Q: What does PBEsol give for trigonal diniobium carbide (Nb2C) (space group P-3m1) (+1.6% biaxial strain in the (0001) plane)?
A: The relative change in the (0001) interplanar spacing is -0.998 %.

Q: What does PBE+D3(BJ) give for ZrSnTe4 (space group P3m1) (-0.8% biaxial strain in the (0001) plane)?
A: The relative change in the (0001) interplanar spacing is 0.646 %.

Q: What does PBE give for trigonal Ga2InMn3Ni6 (space group P-3m1) (-1.2% biaxial strain in the (0001) plane)?
A: The relative change in the (0001) interplanar spacing is 1.000 %.

Q: What does PBE give for hexagonal Mn2SeTe (space group P-6m2) (-0.8% biaxial strain in the (0001) plane)?
A: The relative change in the (0001) interplanar spacing is 0.620 %.

Q: What does PBEsol give for rhombohedral Mo3Si2Zr3 (space group R32) (-2% biaxial strain in the (0001) plane)?
A: The relative change in the (0001) interplanar spacing is 1.991 %.

Q: What does PBE+D3(BJ) give for rhombohedral GaInSSe (space group R3m) (+1.6% biaxial strain in the (0001) plane)?
A: The relative change in the (0001) interplanar spacing is -1.085 %.

Task: estimate the PBEsol result for lonsdaleite (carbon) (-2% biaxial strain in the (0001) plane).
Answer: relative change in the (0001) interplanar spacing 0.068 %

Task: estimate the PBEsol result for trigonal MgO6Zn5 (space group P3m1) (+1% biaxial strain in the (0001) plane).
Answer: relative change in the (0001) interplanar spacing -1.050 %

Q: What does PBE give for wurtzite aluminum antimonide (+1% biaxial strain in the (0001) plane)?
A: The relative change in the (0001) interplanar spacing is -0.432 %.

Q: What does PBEsol give for trigonal GeSi3 (space group P3m1) (+2.4% biaxial strain in the (0001) plane)?
A: The relative change in the (0001) interplanar spacing is -0.729 %.

Task: estimate the PBE result for 2H-copper gallium oxide (+1% biaxial strain in the (0001) plane).
Answer: relative change in the (0001) interplanar spacing -0.405 %

Q: What does PBE give for cinnabar-type mercury telluride (+0.5% biaxial strain in the (0001) plane)?
A: The relative change in the (0001) interplanar spacing is -0.203 %.